{"formula": "PPdSr", "sg": "P63/mmc, no. 194", "case": "point defect S_P, 1/8 substitution", "xc": "HSE06", "remark": "doubtful", "substitutional energy [eV]": -1.00}
{"formula": "HfMgO6V2", "sg": "R3, no. 146", "case": "point defect Sb_Hf, 1/4 substitution", "xc": "r²SCAN", "substitutional energy [eV]": 7.15}
{"formula": "chalcopyrite cadmium germanium diphosphide", "sg": "I-42d, no. 122", "case": "point defect Cu_Ge, 1/10 substitution", "xc": "PET-MAD-S 1.6+D3(BJ) (machine-learned potential)", "substitutional energy [eV]": 1.62}
{"formula": "PtTe", "sg": "R-3m, no. 166", "case": "point defect As_Te, 1/14 substitution", "xc": "HSE06+D3(BJ)", "remark": "doubtful", "substitutional energy [eV]": 0.54}
{"formula": "Au3Sb2Sn", "sg": "I4/mmm, no. 139", "case": "point defect Ga_Sn, 1/5 substitution", "xc": "r²SCAN", "substitutional energy [eV]": 0.15}
{"formula": "Fe3Pd13", "sg": "Amm2", "case": "Cu substituting for Pd (site 3 of 7), 1 in 26", "xc": "HSE06", "remark": "doubtful: it includes the strain energy of another functional's geometry", "substitutional energy [eV]": 0.11}
{"formula": "GeHfO8Ti2", "sg": "Immm, no. 71", "case": "point defect P_O (next to 1 Hf and 2 Ti), 1/32 substitution", "xc": "r2SCAN+D3(BJ)-ATM", "substitutional energy [eV]": 7.72}
{"formula": "HfSn2SiO8", "sg": "I-4m2", "case": "Al substituting for Si, 1 in 4", "xc": "r2SCAN+D3(BJ)-ATM", "substitutional energy [eV]": 2.68}
{"formula": "La3Se4", "sg": "I-43d", "case": "Zr substituting for La, 1 in 12", "xc": "PBEsol", "substitutional energy [eV]": 2.23}
{"formula": "chalcopyrite cadmium tin diarsenide", "case": "point defect Co_Cd, 1/8 substitution", "xc": "r2SCAN+rVV10", "remark": "doubtful: it includes the strain energy of another functional's geometry", "substitutional energy [eV]": 1.50}
{"formula": "InNi5Te", "sg": "P4/mmm, no. 123", "case": "point defect I_Te, 1/4 substitution", "xc": "HSE06", "substitutional energy [eV]": 1.70}
{"formula": "CuSc2Se", "sg": "P21/m, no. 11", "case": "point defect N_Se, 1/8 substitution", "xc": "LDA", "remark": "doubtful: it includes the strain energy of another functional's geometry", "substitutional energy [eV]": -0.48}